According to r²SCAN, an O vacancy with added F near the interface of amorphous HfO2 on amorphous In2O3 (1.3 Å into the amorphous In2O3 from interface 1) (remark: one site in one model; shallow levels aren't counted) has a thermodynamically stable charge state for all Fermi levels in the gap of amorphous In<sub>2</sub>O<sub>3</sub> of 1 e.